First-principles data

formula, symmetry, method, calculated energy gap [eV]
Na6Si2O7, C2, DFT-HSE06, 4.59
Zn2GeSe4, I-42m, HSE06 with spin-orbit coupling, 2.42
Cs2HgPtF6, I4/mmm, r2SCAN+rVV10, 2.04
alpha-LiAlO2, -, r2SCAN+D4, 7.57
CsTlIn2Te4, I422, DFT-HSE06, 2.06
RbPbF3, Pnma, DFT-HSE06, 4.54
TiMnCo4Si2, P4/mmm, DFT-PBE, 0.00
K2ReBr2Cl4, I4/mmm, r2SCAN+rVV10, 1.70